Simulation summary

Q: What does r²SCAN+rVV10 give for the reaction BuSH → SBu* + H* (by S-H scission, opening one of the surface's Si-O bonds; BuSH = butanethiol) on dried amorphous SiO2, with strained, exposed Si and 1.4 free OH per nm² (1.45 nm² cell) (remark: one patch of a glass that a learned potential made; the slab has a lower form)?
A: The Bader charge of the reacting O atom at the transition state is -1.54 e, the Bader charge of the reacting Si atom at the transition state is 3.24 e, the Bader charge of the reacting S atom at the transition state is -0.52 e and the Bader charge of the reacting H atom at the transition state is 0.35 e.

Task: estimate the r²SCAN+rVV10 result for the etch step *Al + *OH + HCl(g) → *Al-Cl + H2O(g) (HCl turning OH into H2O; once the site has reacted with 1 HCl) on clean α-Al₂O₃(0001) surface (1.37 nm² slab cell).
Answer: Bader charge of the reacting O atom at the transition state -1.48 e, Bader charge of the reacting Cl atom at the transition state -0.50 e and Bader charge of the reacting H atom at the transition state 0.45 e

Q: What does r²SCAN+rVV10 give for the etch step *HfCl3 + HCl(g) → *HfCl3-Cl + H (on 1 O) (HCl splitting its H-Cl bond) on chlorinated monoclinic HfO₂(1̄11) at 2.3 terminal plus 6.9 bridging Cl per nm² (1.31 nm² slab cell) (remark: includes the strain of a crowded layer)?
A: The Bader charge of the reacting O atom at the transition state is -1.33 e, the Bader charge of the reacting Hf atom at the transition state is 2.63 e, the Bader charge of the reacting Cl atom at the transition state is -0.57 e and the Bader charge of the reacting H atom at the transition state is 0.54 e.

Task: estimate the r²SCAN+rVV10 result for the etch step *SnF + *O + HF(g) + HF(g) → *SnF-F + *O-H + HF(g) (HF splitting its H-F bond over SnF and O, with a second HF as the proton's relay) on fluorinated rutile SnO2(110), with 4.7 terminal F and 4.7 bridging F per nm² (1.29 nm² cell) (remark: sensitive to the slab's thickness; the saddle covers only a later part of the step; charges from the smooth valence density).
Answer: Bader charge of the reacting O atom at the transition state -1.29 e and Bader charge of the reacting Sn atom at the transition state 2.60 e